Simulation summary

Within r²SCAN+rVV10, the reaction NH2N(CH3)2(g) → NH2* + N(CH3)2* (dissociative adsorption; NH2 goes to the In rest atom and N(CH3)2 to the In adatom) at an adatom and the nearest rest atom (bare In and bare In) on InN(0001)-(2×2)-In_ad, clean surface (lateral cell area of 1.30 nm²) (remark: its electronic state is in doubt) is found to have a bond length d_N–In in the reaction product (shorter of two new bonds) of 2.06 Å and a bond length d_N–In in the reaction product (longer of two new bonds) of 2.20 Å.